DFT results

LDA+SOC run on CeRh2Ge2 in I4/mmm, (100) surface, 4.1 Å film (remark: doubtful: it includes the strain energy of another functional's geometry) finished: surface energy = 1.70 J m-2
DFT-LDA run on MgSc2Mn in P4/mmm, (110) surface, 8.9 Å film (remark: doubtful: it includes the strain energy of another functional's geometry) finished: surface energy = 1.49 J m-2
r²SCAN+rVV10 run on WC-type tantalum(III) nitride, (11-20) slab, slab thickness = 5.9 Å (remark: doubtful: it includes the strain energy of another functional's geometry) finished: surface energy = 3.68 J m-2
DFT (PBEsol) run on Cs2MoOBr5 in I4mm, (100) slab, slab thickness = 15.0 Å finished: surface energy = 0.09 J m-2